Simulation summary

r2SCAN+rVV10 gives a surface Hf atom (bonded to 6 O, and to N of the adsorbate; 1.5 Å below the adsorbate-free surface's top heavy atom) beside intact adsorbed SiMe3(NHSiMe3) on surface-hydroxylated m-HfO2(-111) (2.3 OH_t and 2.3 OH_br per nm²) (adsorbed at a surface density of 0.76 × 10¹⁴ per cm²) a shortest Hf–O bond length of 2.06 Å, a maximum Hf–O bond length of 2.20 Å and a Hf–N bond length to the adsorbate of 2.46 Å.